* MnZn$_5$Sn$_5$SiSb$_3$As$_9$ (P1, triclinic): r2SCANh calculated E$_g$ 0.86 eV
* Na$_{20}$Ag$_3$InGe$_8$Se$_{28}$ (P1, triclinic): HSEsol calculated E$_g$ 1.66 eV
* Pd3AlTaSe4 (P-43m): hybrid DFT (HSE06) calculated E$_g$ 0.45 eV
* ZrTi$_2$O$_6$ (Cmc2$_1$, orthorhombic): DFT (r2SCAN) calculated E$_g$ 2.91 eV
* CsPd$_2$Te$_3$ (R$\bar{3}$m, rhombohedral): DFT (r2SCAN) calculated E$_g$ 0.44 eV
* LiBeP (P4/nmm, tetragonal): hybrid DFT (HSE06) calculated E$_g$ 1.77 eV
* CaMgSe$_2$ (R$\bar{3}$m, rhombohedral), start: r²SCAN: GW (G₀W₀@r2SCAN) calculated E$_g$ 4.40 eV
* Ti$_4$TaC$_2$N$_3$ (Immm, orthorhombic): DFT (r2SCAN) calculated E$_g$ 0.00 eV
* BeSi$_4$Te (P3m1, trigonal): r2SCAN+rVV10 calculated E$_g$ 0.55 eV
* Bi$_3$SbS$_6$ (P2$_1$/m, monoclinic): an optimally tuned hybrid with spin-orbit coupling calculated E$_g$ 1.18 eV
* K$_{40}$Cu$_7$AsO$_{16}$Se$_8$ (P1, triclinic): HSEsol calculated E$_g$ 1.28 eV
* Ag$_{10}$Ru(PO$_4$)$_4$F (C2, monoclinic): hybrid DFT (HSE06) calculated E$_g$ 2.06 eV
* Al$_2$Te$_3$ (Cc, monoclinic): hybrid DFT (HSE06) calculated E$_g$ 2.09 eV [measured: Al2Te3 (phase not stated): band gap 2.5 eV]